First-principles data

Within r2SCAN, Al3Ga3N3P2As (space group P1) (remark: doubtful: the gap is so narrow that the bands may be crossed or inverted) is found to have a calculated smallest direct gap of 0.238 eV.
BSe (space group Fmm2) was studied in LDA, where its calculated smallest direct gap equals 2.920 eV.
Within r2SCAN, C20H20S2 (space group P-1) is found to have a calculated smallest direct gap of 2.847 eV.
the calcium platinum oxide Ca2PtO4 (space group Cmmm) (under 3 GPa) was studied in DD-PBE0, where its calculated smallest direct gap equals 4.070 eV.